HfF4(100), ligand transfer F* + BCl3 → Cl* + BFCl2, which hands Cl to a top Hf atom (originally bonded to 6 F; already with 2 Cl in place of as many F), 1.52 nm² cell
functional: r2SCAN+rVV10
remark: other bonds change too
length of the new Cl-Hf bond in the product: 2.37 Å